First-principles data

| compound | space group | functional | result |
|---|---|---|---|
| Na2Mn(SeO4)2·2H2O | P21/c | r²SCAN+U | EFG tensor eigenvalue Vzz for Na -0.87 ×10²¹ V/m²; ηQ(Na) 0.45; magnitude of e²qQ/h at the Na site 2.19 MHz; highest NQR transition frequency for Na 1.13 MHz; EFG tensor eigenvalue Vzz for Mn 2.78 ×10²¹ V/m²; ηQ(Mn) 0.74 |
| CaTcCl6 | C2/m | r²SCAN+rVV10 | mean Ca Bader volume 14.0 Å³; mean Tc Bader volume 12.3 Å³; mean Cl Bader volume 31.8 Å³ |
| Ba2Ga2Sr3 | C2/m | r2SCAN | G-modulus 7.9 GPa; elastic modulus 20.1 GPa; Poisson coefficient 0.28; volumetric mass density 3.72 g/cc; bulk modulus B 15.1 GPa; universal anisotropic index 0.61 |
| K4Nb2S11 | Pca21 | r²SCAN+rVV10 | mean K Bader volume 21.2 Å³; mean Nb Bader volume 11.9 Å³; mean S Bader volume 29.4 Å³ |